First-principles data

With PBEsol + non-self-consistent spin-orbit coupling on rescaled r2SCAN geometries, we obtain for a free-standing 0.64 nm thick (110) film of IrAl (Pm-3m) (3 atomic layers, with 7.9 Cl atoms/nm² adsorbed in an ordered layer on the top face, 300 K, current along [001]) (remark: not checked against measurements; the adsorbed atoms are so close that they probably repel and overlap) a ballistic conductance per unit width for a Fermi level shift of -0.2 eV of 6.99 G₀/nm, a ballistic conductance per unit width for a Fermi level shift of -0.1 eV of 7.39 G₀/nm, a ballistic conductance per unit width for a Fermi level shift of +0.1 eV of 6.45 G₀/nm and a ballistic conductance per unit width for a Fermi level shift of +0.2 eV of 6.16 G₀/nm. Calculations on a free-standing 0.94 nm thick (110) film of Ta (Im-3m) (4 atomic layers, 300 K, current along [001]) with PBEsol + non-self-consistent spin-orbit coupling on rescaled r2SCAN geometries (remark: not checked against measurements) yield a ballistic conductance per unit width for a Fermi level shift of -0.2 eV of 21.6 G₀/nm, a ballistic conductance per unit width for a Fermi level shift of -0.1 eV of 21.0 G₀/nm, a ballistic conductance per unit width for a Fermi level shift of +0.1 eV of 17.6 G₀/nm and a ballistic conductance per unit width for a Fermi level shift of +0.2 eV of 16.6 G₀/nm. Calculations on a freestanding 0.61-nm-thick (110)-oriented thin film of NiAl (Pm-3m) (3 atomic layers thick, top surface covered by an ordered hydrogen overlayer at 8.6 atoms nm⁻², T = 300 K, current ∥ [001]) with RPBE on rescaled r2SCAN geometries (remark: not checked against measurements) yield a width-normalized ballistic conductance of 7.35 G₀/nm, a ballistic conductance normalised to cross-sectional area of 0.921 ×10¹⁵ S/m², a (G_bal/A)/(G_bal/A)_bulk of 0.954, a conductivity relative to bulk at the same constant relaxation time of 0.683 and a ballistic conductance relative to the clean film along the same crystal direction of 0.796. With r2SCAN, we obtain for a freestanding 1.1-nm-thick (111)-oriented thin film of Rh (Fm-3m) (thickness 5 ML, temperature 300 K, current direction [1-21]) (remark: not checked against measurements; magnetic here, unlike the bulk, perhaps spuriously; functionals differ widely on its moments) a width-normalized ballistic conductance of 24.6 G₀/nm, a ballistic conductance normalised to cross-sectional area of 1.73 ×10¹⁵ S/m², a (G_bal/A)/(G_bal/A)_bulk of 0.752, a conductivity relative to bulk at the same constant relaxation time of 0.616 and a relative contribution of the higher-conductance spin channel to the ballistic conductance of 50 %. Calculations on a freestanding 0.72-nm-thick (0001)-oriented thin film of TaN (P-6m2) (thickness 5 atomic layers, two Ta-terminated surfaces, plus an ordered top-side Cl adlayer, areal density 6.7 at./nm², T = 300 K, I ∥ [11-20]) with r2SCAN (remark: not checked against measurements; a slightly lower magnetic state may exist; the adsorbed atoms are so close that they probably repel and overlap) yield a width-normalized ballistic conductance of 4.63 G₀/nm, a ballistic conductance normalised to cross-sectional area of 0.498 ×10¹⁵ S/m², a (G_bal/A)/(G_bal/A)_bulk of 13.9 and a conductivity relative to bulk at the same constant relaxation time of 11.1. Calculations on a freestanding 2.32-nm-thick (110)-oriented thin film of RhAl (Pm-3m) (thickness 11 ML, temperature 300 K, current direction [1-10]) with PBEsol on rescaled r2SCAN geometries (remark: not checked against measurements) yield a width-normalized ballistic conductance of 10.6 G₀/nm, a ballistic conductance normalised to cross-sectional area of 0.355 ×10¹⁵ S/m², a (G_bal/A)/(G_bal/A)_bulk of 0.840 and a conductivity relative to bulk at the same constant relaxation time of 0.730. With PBEsol on rescaled r2SCAN geometries, we obtain for a freestanding 0.64-nm-thick (100)-oriented thin film of Mo2N (I41/amd) (thickness 3 ML, temperature 300 K, current direction [001]) (remark: not checked against measurements) a width-normalized ballistic conductance of 5.11 G₀/nm, a ballistic conductance normalised to cross-sectional area of 0.625 ×10¹⁵ S/m², a (G_bal/A)/(G_bal/A)_bulk of 0.700 and a conductivity relative to bulk at the same constant relaxation time of 0.469. Calculations on a freestanding 0.68-nm-thick (110)-oriented thin film of MoSi2 (I4/mmm) (3 atomic layers thick, top surface covered by an ordered oxygen overlayer at 5.6 atoms nm⁻², T = 300 K, current ∥ [1-10]) with RPBE on rescaled r2SCAN geometries (remark: not checked against measurements) yield a width-normalized ballistic conductance of 3.60 G₀/nm, a ballistic conductance normalised to cross-sectional area of 0.407 ×10¹⁵ S/m², a (G_bal/A)/(G_bal/A)_bulk of 3.51, a conductivity relative to bulk at the same constant relaxation time of 2.19 and a ballistic conductance relative to the clean film along the same crystal direction of 0.645. With r2SCAN, we obtain for a free-standing 0.77 nm thick (100) film of Ir (Fm-3m) (4 atomic layers, with 6.7 O atoms/nm² adsorbed in an ordered layer on the top face, 300 K, current along [001]) (remark: not checked against measurements) a ballistic conductance per unit width for a Fermi level shift of -0.2 eV of 15.4 G₀/nm, a ballistic conductance per unit width for a Fermi level shift of -0.1 eV of 15.1 G₀/nm, a ballistic conductance per unit width for a Fermi level shift of +0.1 eV of 13.9 G₀/nm and a ballistic conductance per unit width for a Fermi level shift of +0.2 eV of 13.8 G₀/nm. Calculations on a freestanding 0.83-nm-thick (010)-oriented thin film of NiSi (Pnma) (thickness 5 ML, temperature 300 K, current direction [100]) with r2SCAN (remark: not checked against measurements) yield a width-normalized ballistic conductance of 5.54 G₀/nm, a ballistic conductance normalised to cross-sectional area of 0.514 ×10¹⁵ S/m², a (G_bal/A)/(G_bal/A)_bulk of 0.795 and a conductivity relative to bulk at the same constant relaxation time of 0.515. With r2SCAN, we obtain for a freestanding 1.11-nm-thick (0001)-oriented thin film of MoP (P-6m2) (thickness 7 atomic layers, two Mo-terminated surfaces, plus an ordered top-side H adlayer, areal density 5.5 at./nm², T = 300 K, I ∥ [11-20]) (remark: not checked against measurements) a width-normalized ballistic conductance of 7.08 G₀/nm, a ballistic conductance normalised to cross-sectional area of 0.493 ×10¹⁵ S/m², a (G_bal/A)/(G_bal/A)_bulk of 0.822, a conductivity relative to bulk at the same constant relaxation time of 0.382 and a ballistic conductance relative to the clean film along the same crystal direction of 0.873. With r2SCAN, we obtain for a free-standing 0.76 nm thick (110) film of Cu (Fm-3m) (6 atomic layers, 300 K, current along [001]) (remark: not checked against measurements) a ballistic conductance per unit width for a Fermi level shift of -0.2 eV of 9.73 G₀/nm, a ballistic conductance per unit width for a Fermi level shift of -0.1 eV of 9.95 G₀/nm, a ballistic conductance per unit width for a Fermi level shift of +0.1 eV of 10.4 G₀/nm and a ballistic conductance per unit width for a Fermi level shift of +0.2 eV of 10.1 G₀/nm. With r2SCAN on rescaled PBEsol geometries, we obtain for a free-standing 0.71 nm thick (100) film of CoAl (Pm-3m) (5 atomic layers, both faces Al-terminated, 300 K, current along [011]) (remark: not checked against measurements) a ballistic conductance per unit width for a Fermi level shift of -0.2 eV of 6.93 G₀/nm, a ballistic conductance per unit width for a Fermi level shift of -0.1 eV of 6.60 G₀/nm, a ballistic conductance per unit width for a Fermi level shift of +0.1 eV of 6.86 G₀/nm and a ballistic conductance per unit width for a Fermi level shift of +0.2 eV of 7.19 G₀/nm. Calculations on a free-standing 2.41 nm thick (100) film of CoSi (P213) (44 atomic layers, both faces Co/Si-terminated and cut 0.87 Å above the next Co/Si layer, 300 K, current along the more conductive in-plane <100> axis) with PBEsol on rescaled r2SCAN geometries (remark: not checked against measurements; functionals differ widely on its moments) yield a ballistic conductance per unit width for a Fermi level shift of -0.2 eV of 8.00 G₀/nm, a ballistic conductance per unit width for a Fermi level shift of -0.1 eV of 5.44 G₀/nm, a ballistic conductance per unit width for a Fermi level shift of +0.1 eV of 5.75 G₀/nm and a ballistic conductance per unit width for a Fermi level shift of +0.2 eV of 6.02 G₀/nm. With RPBE on rescaled r2SCAN geometries, we obtain for a freestanding 1.06-nm-thick (100)-oriented thin film of TiN (Fm-3m) (thickness 5 ML, temperature 300 K, current direction [011]) (remark: not checked against measurements) a width-normalized ballistic conductance of 17.4 G₀/nm, a ballistic conductance normalised to cross-sectional area of 1.26 ×10¹⁵ S/m², a (G_bal/A)/(G_bal/A)_bulk of 1.03 and a conductivity relative to bulk at the same constant relaxation time of 0.968. Calculations on a freestanding 0.72-nm-thick (110)-oriented thin film of Al3Sc (Pm-3m) (thickness 5 atomic layers, two Al-terminated surfaces, plus an ordered top-side H adlayer, areal density 4.2 at./nm², T = 300 K, I ∥ [001]) with PBEsol on rescaled r2SCAN geometries (remark: not checked against measurements) yield a ballistic conductance per unit width for a Fermi level shift of -0.2 eV of 5.79 G₀/nm, a ballistic conductance per unit width for a Fermi level shift of -0.1 eV of 6.33 G₀/nm, a ballistic conductance per unit width for a Fermi level shift of +0.1 eV of 6.68 G₀/nm and a ballistic conductance per unit width for a Fermi level shift of +0.2 eV of 6.41 G₀/nm. Calculations on a freestanding 4.01-nm-thick (110)-oriented thin film of Mo (Im-3m) (thickness 18 ML, temperature 300 K, current direction [1-1-1]) with RPBE on rescaled r2SCAN geometries (remark: not checked against measurements) yield a ballistic conductance per unit width for a Fermi level shift of -0.2 eV of 59.7 G₀/nm, a ballistic conductance per unit width for a Fermi level shift of -0.1 eV of 61.4 G₀/nm, a ballistic conductance per unit width for a Fermi level shift of +0.1 eV of 67.9 G₀/nm and a ballistic conductance per unit width for a Fermi level shift of +0.2 eV of 74.3 G₀/nm. Calculations on a freestanding 2.97-nm-thick (111)-oriented thin film of Nb (Im-3m) (thickness 31 ML, temperature 300 K, current direction [1-21]) with r2SCAN (remark: not checked against measurements; a slightly lower magnetic state may exist) yield a ballistic conductance per unit width for a Fermi level shift of -0.2 eV of 34.5 G₀/nm, a ballistic conductance per unit width for a Fermi level shift of -0.1 eV of 31.1 G₀/nm, a ballistic conductance per unit width for a Fermi level shift of +0.1 eV of 27.1 G₀/nm and a ballistic conductance per unit width for a Fermi level shift of +0.2 eV of 24.1 G₀/nm. Calculations on a freestanding 1.4-nm-thick (111)-oriented thin film of Co (Fm-3m) (thickness 7 ML, temperature 300 K, current direction [10-1]) with RPBE on rescaled PBEsol geometries (remark: not checked against measurements) yield a width-normalized ballistic conductance of 23.6 G₀/nm, a ballistic conductance normalised to cross-sectional area of 1.28 ×10¹⁵ S/m², a (G_bal/A)/(G_bal/A)_bulk of 0.801, a conductivity relative to bulk at the same constant relaxation time of 0.814 and a G↑/(G↑ + G↓) in the ballistic limit (↑ = majority spin) of 41 %. Calculations on a freestanding 1.07-nm-thick (001)-oriented thin film of TiSi2 (Fddd) (axes chosen so that a < b < c, 5-atomic-layer slab, ordered oxygen overlayer on the upper surface, coverage 5.1 atoms nm⁻², 300 K, current in the [1-10] direction) with PBEsol on rescaled r2SCAN geometries (remark: not checked against measurements) yield a width-normalized ballistic conductance of 5.37 G₀/nm, a ballistic conductance normalised to cross-sectional area of 0.392 ×10¹⁵ S/m², a (G_bal/A)/(G_bal/A)_bulk of 0.628 and a conductivity relative to bulk at the same constant relaxation time of 0.321. With PBEsol on rescaled r2SCAN geometries, we obtain for a freestanding 0.45-nm-thick (110)-oriented thin film of W (Im-3m) (thickness 2 ML, temperature 300 K, current direction [1-1-1]) (remark: not checked against measurements) a width-normalized ballistic conductance of 9.03 G₀/nm, a ballistic conductance normalised to cross-sectional area of 1.57 ×10¹⁵ S/m², a (G_bal/A)/(G_bal/A)_bulk of 1.64 and a conductivity relative to bulk at the same constant relaxation time of 1.24. With PBEsol on rescaled r2SCAN geometries, we obtain for a freestanding 1.84-nm-thick (111)-oriented thin film of CoSi2 (Fm-3m) (18 atomic planes, both sides ending in Si 0.77 Å above the adjacent Co plane as cut, ordered N overlayer adsorbed on the upper side at 8.2 atoms nm⁻², current in the [1-21] direction at 300 K) (remark: not checked against measurements) a width-normalized ballistic conductance of 15.5 G₀/nm, a ballistic conductance normalised to cross-sectional area of 0.652 ×10¹⁵ S/m², a (G_bal/A)/(G_bal/A)_bulk of 0.796, a conductivity relative to bulk at the same constant relaxation time of 0.616 and a ballistic conductance relative to the clean film along the same crystal direction of 0.803. With RPBE on rescaled r2SCAN geometries, we obtain for a free-standing 0.42 nm thick (110) film of Al (Fm-3m) (3 atomic layers, 300 K, current along [001]) (remark: not checked against measurements) a ballistic conductance per unit width for a Fermi level shift of -0.2 eV of 6.54 G₀/nm, a ballistic conductance per unit width for a Fermi level shift of -0.1 eV of 6.61 G₀/nm, a ballistic conductance per unit width for a Fermi level shift of +0.1 eV of 6.59 G₀/nm and a ballistic conductance per unit width for a Fermi level shift of +0.2 eV of 6.77 G₀/nm. Calculations on a freestanding 2.95-nm-thick (110)-oriented thin film of RuAl (Pm-3m) (thickness 14 ML, temperature 300 K, current direction [001]) with RPBE on rescaled r2SCAN geometries (remark: not checked against measurements; functionals differ widely on its moments) yield a width-normalized ballistic conductance of 45.2 G₀/nm, a ballistic conductance normalised to cross-sectional area of 1.17 ×10¹⁵ S/m², a (G_bal/A)/(G_bal/A)_bulk of 0.944 and a conductivity relative to bulk at the same constant relaxation time of 0.780.